r2SCAN run on TaNbMoRh in F-43m, neutral Rh-on-Nb antisite, 32-atom cell finished: average outward displacement of the defect's nearest neighbors = 0.061 Å, largest host-atom relaxation distance = 0.110 Å
r2SCAN run on MnRu2As in P4/mmm, neutral missing Mn atom, 32-atom cell finished: average outward displacement of the defect's nearest neighbors = 0.011 Å, largest host-atom relaxation distance = 0.079 Å
r2SCAN run on Ti6Sn2O in P-3m1, neutral missing Ti atom, 27-atom cell finished: average outward displacement of the defect's nearest neighbors = 0.104 Å, largest host-atom relaxation distance = 0.104 Å
r2SCAN run on Mg4Y5Ag in P4/mmm, neutral Mg vacancy (8-fold site), 40-atom cell finished: average outward displacement of the defect's nearest neighbors = -0.052 Å, largest host-atom relaxation distance = 0.076 Å
r2SCAN run on HfTiW14 in Cmmm, neutral W vacancy (site 4 of 6), 32-atom cell finished: average outward displacement of the defect's nearest neighbors = -0.029 Å, largest host-atom relaxation distance = 0.036 Å
r2SCAN run on Rh2Ni5Al7 in P2/m, neutral missing Al atom (site 2 of 4), 28-atom cell finished: average outward displacement of the defect's nearest neighbors = -0.015 Å, largest host-atom relaxation distance = 0.074 Å
PBEsol run on Ca2NiTe4O10Cl2 in P-1, neutral missing Te atom (3-fold site), 38-atom cell finished: average outward displacement of the defect's nearest neighbors = 0.263 Å, largest host-atom relaxation distance = 0.650 Å
r2SCAN run on InAl5P2As4 in Pm, neutral missing As atom (site 3 of 4), 24-atom cell finished: average outward displacement of the defect's nearest neighbors = -0.132 Å, largest host-atom relaxation distance = 0.744 Å
r²SCAN+rVV10 run on PbBi2Po4 in R-3m, neutral Pb-on-Bi antisite, 28-atom cell finished: average outward displacement of the defect's nearest neighbors = 0.041 Å, largest host-atom relaxation distance = 0.050 Å
r2SCAN run on Cs2NiCl5 in I4mm, neutral missing Cs atom, 32-atom cell finished: average outward displacement of the defect's nearest neighbors = 0.068 Å, largest host-atom relaxation distance = 0.146 Å
PBEsol run on FePd7 in I4/mmm, neutral missing Pd atom (next to 2 Fe and 10 Pd), 32-atom cell finished: average outward displacement of the defect's nearest neighbors = -0.046 Å, largest host-atom relaxation distance = 0.107 Å
r2SCAN run on La2AgAl7 in P-4m2, neutral missing Al atom (site 5 of 5), 30-atom cell finished: average outward displacement of the defect's nearest neighbors = -0.278 Å, largest host-atom relaxation distance = 0.474 Å
r2SCAN run on Pb5SSe3Te in Cm, neutral Se vacancy (site 2 of 3), 30-atom cell finished: average outward displacement of the defect's nearest neighbors = -0.043 Å, largest host-atom relaxation distance = 0.284 Å
PBEsol run on VFe4Ga3 in I4/mmm, neutral Ga vacancy (site 2 of 2), 32-atom cell finished: average outward displacement of the defect's nearest neighbors = -0.129 Å, largest host-atom relaxation distance = 0.224 Å
r2SCAN run on Na2BaSiSe4 in I-42m, neutral missing Na atom, 32-atom cell finished: average outward displacement of the defect's nearest neighbors = -0.085 Å, largest host-atom relaxation distance = 1.869 Å
r2SCAN run on ordered Ga0.5Al0.5Sb in C222, neutral Ga-on-Al antisite (site 1 of 2), 24-atom cell finished: average outward displacement of the defect's nearest neighbors = -0.009 Å, largest host-atom relaxation distance = 0.010 Å